{"compound": "α-Al2O3", "space_group": "R-3c", "system": "C on Al's site next to a vacancy of O, charge +3, atom: Al with 5 O at 1.75 to 1.97 Å, 2.1 Å from the defect", "method": "r2SCAN ΔSCF", "remark": "such values missed their lab check, which had only other elements", "core-level Al 2p binding-energy shift (relative to the perfect crystal) [eV]": 1.62, "initial-state part of the Al 2p shift (relative to the perfect crystal) [eV]": 1.56, "final-state (screening) part of the Al 2p shift (relative to the perfect crystal) [eV]": 0.06}